Calculated properties

Q: What does HSE06 give for PbHg3S2Se2 (Fmm2, No. 42)?
A: The volume is 29.9 Å³ per atom.

Q: What does mBEEF give for Ba2Ni4Zn3Ga (P-4m2, No. 115) (remark: doubtful: it includes the strain energy of another functional's geometry)?
A: The formation energy is -0.13 eV per atom.

Q: What does r2SCAN-L give for ScPtAg2 (P4/mmm)?
A: The formation energy is -0.44 eV per atom.

Task: estimate the PBEsol result for Na2Ta2Se3S (P3m1).
Answer: lowest optical phonon at the zone centre (negative if imaginary) 34.95 cm⁻¹

Task: estimate the EAM (force field) result for Ag6Cu (C2/m) (+1.8% shear strain between [100] and [010]).
Answer: energy relative to the unstrained cell 0.765 meV/atom and shear stress 0.834 GPa

Task: estimate the DD-RSH-CAM result for CaInI3 (R3m, No. 160).
Answer: calculated smallest direct gap 5.225 eV

Task: estimate the HSE06 result for K3Ag2AuAs2 (C2/m, No. 12).
Answer: calculated band gap 1.65 eV

Q: What does LDA give for Co4Pt5Cu (P4/mmm, No. 123)?
A: The density of states within about 0.2 eV of the Fermi level is 1.044 states/eV per atom, the spin polarisation near the Fermi level is -49.56 %, the shear modulus (Hill average) is 122.7 GPa, the Young's modulus (Hill average) is 319.1 GPa, the elastic constant C11 is 479.3 GPa and the elastic constant C12 is 134.6 GPa.

Q: What does PBEsol give for Mn4Co3Fe (P4/mmm, No. 123) (remark: without LO-TO splitting)?
A: The highest zone-center phonon frequency is 313 cm⁻¹.

Task: estimate the r2SCAN result for Pb3GeS4 (Pmn21).
Answer: formation energy -0.55 eV per atom

Q: What does rev-vdW-DF2 give for MoCl6 (P-31m, No. 162)?
A: The mean electron effective mass is 0.88 electron masses.

Q: What does PBEsol give for TaMoCo4Al2 (P4/mmm, No. 123)?
A: The net magnetic moment is 0.55 μB per atom.

Q: What does HSE06+D3(BJ) give for C2Cl4N3P (Cmcm, No. 63)?
A: The calculated smallest direct gap is 4.865 eV.

Q: What does r2SCAN give for MoP (P6_3/mmc, No. 194) ((0001) plane strained biaxially by +1%)?
A: The strain normal to the (0001) plane is -0.626 %.

Q: What does HSE06 give for BeCdZnSe3 (Imm2, No. 44)?
A: The calculated smallest direct gap is 2.522 eV.

Task: estimate the PBEsol result for Fe5PtPdNi3 (P4mm, No. 99).
Answer: lattice constant a 2.582 Å, lattice constant c 17.79 Å, density 10.60 g/cm³ and mean distance to the nearest neighbour 2.513 Å